With r2SCAN+rVV10, we obtain for VBr3 (P-31m) a density of 4.39 g/cm³, an energy above competing phases of -46 meV/atom and a cohesive energy of 3.51 eV/atom. When VBr3 (R-3) is measured, the density is 4.41 g/cm³ (X-ray density) and the cohesive energy is 3.36 eV per atom (heats of formation).
With r2SCAN+U, we obtain for NiO (P63/mmc) a density of 6.72 g/cm³. In experiments on NiO (NaCl type, Fm-3m), the density is 6.8 g/cm³ (pycnometry).
With r²SCAN, we obtain for CaTi2O4 (Cmcm) a density of 4.44 g/cm³, an energy above competing phases of 32 meV/atom, a cohesive energy of 6.49 eV/atom and a states at Fermi level of 0.39 per eV per atom.
Calculations on Ca(BH4)2 (P-4m2) with r²SCAN yield a density of 1.17 g/cm³, an energy above competing phases of 20 meV/atom and a cohesive energy of 3.40 eV/atom. In the lab, Ca(BH4)2 (phase not stated) shows a density of 1.069 g/cm³.
With r2SCAN+D4, we obtain for N2S3O (P1) a density of 2.01 g/cm³.
Calculations on P2BrCl7 (Cm) with r2SCAN+D4 yield a density of 2.12 g/cm³ and an energy above competing phases of 49 meV/atom.
With r2SCAN+rVV10, we obtain for Ti2IBr3 (Pmn21) a density of 4.55 g/cm³, an energy above competing phases of 16 meV/atom and a cohesive energy of 3.86 eV/atom.
Calculations on Na2MnSe2 (Ibam) with r2SCAN+rVV10 yield a density of 3.65 g/cm³, an energy above competing phases of -32 meV/atom and a cohesive energy of 3.40 eV/atom.
Calculations on Sr2CuTeO6 (I4/m) with GGA-PBE yield a density of 5.87 g/cm³, an energy above competing phases of 36 meV/atom and a cohesive energy of 4.55 eV/atom.
Calculations on Ca4Au5Cd3 (Pm) with r²SCAN yield a density of 8.88 g/cm³, an energy above competing phases of 0 meV/atom, a cohesive energy of 3.08 eV/atom and a states at Fermi level of 0.44 per eV per atom.
Calculations on Ca9Al (Cmcm) with GGA-PBE yield a density of 1.64 g/cm³, an energy above competing phases of 30 meV/atom, a cohesive energy of 2.09 eV/atom and a states at Fermi level of 1.27 per eV per atom.
With r2SCAN+U, we obtain for Ba4Cr2WMoO12 (R-3m) a density of 7.19 g/cm³.
With r²SCAN, we obtain for LiMnSb (P4/nmm) a density of 4.51 g/cm³, an energy above competing phases of -57 meV/atom and a cohesive energy of 2.95 eV/atom.
With r²SCAN, we obtain for Zr2WSn (F-43m) a density of 10.22 g/cm³, an energy above competing phases of 514 meV/atom and a cohesive energy of 5.59 eV/atom.
With r²SCAN, we obtain for LiSiBO4 (I-4) a density of 2.78 g/cm³ and a cohesive energy of 6.11 eV/atom.
Calculations on LuCo2B2 (I4/mmm) with r²SCAN yield a density of 9.47 g/cm³, an energy above competing phases of -25 meV/atom, a cohesive energy of 5.77 eV/atom and a states at Fermi level of 0.31 per eV per atom.
With r²SCAN, we obtain for Cs2K3Cu7P4 (P3m1) a density of 3.90 g/cm³, an energy above competing phases of 16 meV/atom and a cohesive energy of 3.14 eV/atom.
With r2SCAN+rVV10, we obtain for Th2N2Te (I4/mmm) a density of 9.42 g/cm³ and a cohesive energy of 7.11 eV/atom. When Th2N2Te (I4/mmm) is measured, the density is 9.44 g/cm³ ((Na0.25Bi0.75)2O2Cl type, X-ray density).
With r²SCAN, we obtain for LuMn6Sn6 (P6/mmm) a density of 8.17 g/cm³, an energy above competing phases of 1 meV/atom, a cohesive energy of 3.49 eV/atom and a states at Fermi level of 0.51 per eV per atom.
With r²SCAN, we obtain for double perovskite K2NaAlH6 a density of 1.71 g/cm³, an energy above competing phases of -31 meV/atom and a cohesive energy of 2.38 eV/atom.
With r2SCAN+U, we obtain for Fe2CrSbO6 (P1) a density of 5.76 g/cm³.
Calculations on Co3NTe (Fd-3m) with GGA-PBEsol yield a density of 8.75 g/cm³ and a states at Fermi level of 0.98 per eV per atom.
With GGA-PBE, we obtain for LiBH4 (Ama2) a density of 0.70 g/cm³, an energy above competing phases of 20 meV/atom and a cohesive energy of 3.14 eV/atom. When LiBH4 (Pnma) is measured, the density is 0.68 g/cm³.
Calculations on orthorhombic perovskite CsEuBr3 with r²SCAN yield a density of 4.31 g/cm³, an energy above competing phases of -10 meV/atom and a cohesive energy of 3.61 eV/atom.